Calculated properties

triclinic ordered Hf0.875Ti0.125O2 (P1), missing Ti atom (v_Ti), in the growth that favours it most
functional: r²SCAN with HSE06 band edges
formation energy with Fermi level at valence band top (charge -4): 12.96 eV

gamma-BLiO2, F substituting for O (F_O), in the growth that favours it most
functional: r²SCAN with HSE06 band edges
remark: further charges may be stable
formation energy with Fermi level at valence band top (charge +1): -2.91 eV
formation energy with Fermi level at valence band top (charge 0): 3.87 eV
formation energy with Fermi level at valence band top (charge -1): 10.47 eV